Ca2ZnIn8 (space group P4/mmm) by r²SCAN => ε2 at 3 eV excluding the intraband (Drude) term 6.9, ε2 at 5 eV excluding the intraband (Drude) term 3.4